First-principles data

HfV3O8 (space group Pc, #7) by r²SCAN+U → mean atomic volume 10.6 Å³/atom
Lu2Cu6ScIn3O12 (space group P-31m, #162) by r²SCANh → mean atomic volume 13.7 Å³/atom
CaTiGe2Se6 (space group R3, #146) by r2SCAN → mean atomic volume 26.4 Å³/atom
TmLuO3 (space group R-3, #148) by HSE06+D3 → mean atomic volume 13.4 Å³/atom
MgGa5O8 (space group P4_332, #212) by r2SCAN → mean atomic volume 10.5 Å³/atom
CrFeAl4 (space group P4/mmm, #123) by r2SCAN → mean atomic volume 13.3 Å³/atom
Si2As (space group R-3, #148) by HSE06+D3 → mean atomic volume 20.1 Å³/atom
Sc4TaNb3O16 (space group Pmm2, #25) by r2SCAN → mean atomic volume 11.9 Å³/atom
MgRhBi (space group Ima2) by r²SCAN+rVV10 → mean atomic volume 20.0 Å³/atom
Ca2AuP (space group P2_1/m, #11) by HSE06 → mean atomic volume 23.8 Å³/atom
In2ThO4 (space group P4/mmm, #123) by r2SCAN → mean atomic volume 16.9 Å³/atom
Ti3TcZn (space group I4mm) by r2SCAN → mean atomic volume 15.6 Å³/atom
Pd2HfS6 (space group P-3m1, #164) by r²SCAN+rVV10 → mean atomic volume 20.5 Å³/atom
chromium tantalate (space group P2/m, #10) by r²SCAN+U → mean atomic volume 11.5 Å³/atom
Sc5S4Cl2 (space group P3m1) by r2SCAN → mean atomic volume 19.4 Å³/atom
Hg2SnSiP4 (space group I-4, #82) by r²SCANh → mean atomic volume 23.1 Å³/atom
Rb3Cu5Se5 (space group Imm2, #44) by r²SCAN+rVV10 → mean atomic volume 25.5 Å³/atom
CdGeTeSe (space group P3m1) by r²SCAN+rVV10 → mean atomic volume 28.1 Å³/atom
KBiTeSe (space group R3m, #160) by r²SCAN+rVV10 → mean atomic volume 33.1 Å³/atom
La2NdTe3 (space group P-62m) by r2SCAN → mean atomic volume 34.2 Å³/atom
V4Au5N3 (space group P-6m2, #187) by r2SCAN → mean atomic volume 12.8 Å³/atom
Cs4Zn7Sn6Sb10 (space group R3c, #161) by HSE06 → mean atomic volume 31.5 Å³/atom
phosphenic fluoride (space group Pna2_1, #33) by HSE06 → mean atomic volume 15.1 Å³/atom
PtSiS (space group Pbca, #61) by HSE06 → mean atomic volume 16.3 Å³/atom